DFT results

| formula | space group | theory | reflectance dip wavelength [nm] | reflectance R(λ_dip) [%] |
|---|---|---|---|---|
| CaW₂Al₄ | I4/mmm, no. 139 | r2SCAN | 420 | 40 |
| Ti₆PtSe₂ | P6̄2m, no. 189 | r2SCAN | 430 | 52 |
| PaTc2Al | P4/mmm | r2SCAN | 610 | 51 |
| YPd₂Al₂ | I4/mmm, no. 139 | r2SCAN | 390 | 34 |
| YMgPdGa | F4̄3m, no. 216 | r2SCAN | 530 | 36 |
| NaHf₂Te₄ | P2/m, no. 10 | r²SCAN+rVV10 | 450 | 19 |
| HfFe₄Ag | F4̄3m, no. 216 | r2SCAN | 420 | 47 |
| NbNiP₂ | P6₃/mmc, no. 194 | r2SCAN | 440 | 37 |
| Mg₆PdAg₅ | P2/m, no. 10 | r2SCAN | 570 | 64 |
| Cu₂InSnSe₄ | I4̄2m, no. 121 | r²SCAN+rVV10 | 680 | 22 |
| Hg₂Tl₇ | P3̄m1, no. 164 | r2SCAN | 410 | 56 |
| YTi₂Si₄ | Immm, no. 71 | r2SCAN | 410 | 42 |
| PdCu₄Sb | F4̄3m, no. 216 | r2SCAN | 740 | 61 |
| La₈Ir₃PtAu₄ | R3̄m, no. 166 | r2SCAN | 480 | 31 |
| Ca2Pd4GeSb3 | P-4m2 | r2SCAN | 440 | 25 |
| Zr₆CoBi₂ | P6̄2m, no. 189 | r2SCAN | 450 | 44 |
| SmNiGa | Pnma, no. 62 | r2SCAN | 400 | 44 |
| Mg₃NiCu₂ | Cmmm, no. 65 | r2SCAN | 690 | 64 |
| Zr₃Ni₂ | P4/mbm, no. 127 | r2SCAN | 410 | 48 |
| NbPd₂Al₃ | P4/mmm, no. 123 | r2SCAN | 430 | 44 |
| Sr₃Mn₂WO₉ | P3̄m1, no. 164 | r²SCAN+U | 430 | 9 |
| SrMg4Sn2 | P42/mnm | r2SCAN | 630 | 55 |
| Y₆Ir₅Zn | Immm, no. 71 | r2SCAN | 480 | 34 |
| Hf₃Zr₄Co₂ | C2/m, no. 12 | r2SCAN | 410 | 50 |